DFT results

RbNpO4 (space group P21/c) by r2SCAN shifted to the HSE06 gap + SOC => refractive index at long wavelengths 1.98, electronic permittivity 3.90, refractive index at 589 nm 2.05, birefringence at long wavelengths 0.074, birefringence at 589 nm 0.107, Abbe number 14